Computed values

r2SCAN+rVV10 run on orthorhombic palladium dioxide (#58) finished: bulk modulus = 96 GPa